Computed values

crystal & symmetry & system & theory & remark & A_iso(⁶⁹Ga) [MHz] & b(⁶⁹Ga) (axial hf term, A∥ = a + 2b) [MHz] \\
\hline
wurtzite GaN & P63mc & substitutional aluminum on the gallium site adjacent to substitutional calcium on the gallium site, charge 0, spin 1/2, about C1 symmetry, nucleus: Ga with 4 N at 1.92 to 1.96 Å, 1.96 Å from the atom with the most spin & r²SCAN on HSE06 geometries & the isotropic part lacks core polarization; in a test radical the isotropic part was over 25% off the all-electron value & -91.6 & 2.20 \\
β-Ga2O3 & C2/m & substitutional magnesium on the gallium site adjacent to substitutional sulfur on the oxygen site, charge 0, spin 1/2, on the O site with 3 Ga at a mean 1.91 Å and the Ga site with 6 O at a mean 2.00 Å, about C1 symmetry, nucleus: Ga with 6 O at 1.92 to 2.07 Å, 3.19 Å from the atom with the most spin & DD-PBE0 on HSE06 geometries & this charge is never the stable one; the isotropic part lacks core polarization & -21.9 & -0.41 \\